Simulation summary

Compound, Case, Functional, Remark, "Infrared intensity (per cell, field normal to the surface) [km/mol]"
(101)-oriented alpha-cristobalite SiO2 with 4.9 Q3 Si-OH surface sites per nm², "band of the rock of CH3 bonded to Si (mixed with the motion of the slab's own bonds; the 3rd highest in wavenumber of 3 such; one mode per cell) at the reacting site after the step O-H* + SiMe3(NMe2) → O-SiMe3* + HNMe2, 1.6 nm² cell", PBEsol, "not checked against measurements; the product may have lower forms; less sure, as it couples to atoms that were held", 0.2